compound, symmetry, system, method, remark, net magnetization [μ_B/atom]
AsBiSb2U2, P-4m2, -, DFT-PBEsol, -, 0.57
copper chromium disulfide (11-20) surface, R3m, d_slab = 6.9 Å, AM05, -, 0.75
intermetallic CoNi2Cu2Al5 (110) surface, P4mm, d_slab = 8.2 Å, DFT-PBEsol, -, 0.00
RhNi3, P63/mmc, -, r2SCAN-L, -, 0.78
cesium chromium telluride (Cs4CrTe4), I-42m, -, GAM, -, 0.22
intermetallic RhCo (100) surface, I4_1/amd, d_slab = 7.2 Å, DFT-HSE06, -, 1.66
intermetallic FePdNi (100) surface, I4mm, d_slab = 3.9 Å, DFT-PBEsol, -, 1.36
CmPd3, Pm-3m, -, DFT-HSE06, not the ground state, 1.80
intermetallic Cu2PdCo4Pt, P4/mmm, -, DFT-HSE06, -, 1.11
intermetallic MnFe4Co (11-20) surface, P3m1, d_slab = 4.9 Å, DFT-PBEsol, "doubtful: the cells may differ in a second way, such as a distortion that only some of them made, so their differences needn't come from the stated change", 1.93
iron arsenide (Fe3As), P6_3/mmc, "(10-10) surface plane, d_slab = 8.7 Å", HSE03, -, 2.15
lithium chromium selenide (LiCrSe2), R-3m, "(11-20) surface plane, d_slab = 3.7 Å", DFT-r2SCAN, -, 0.75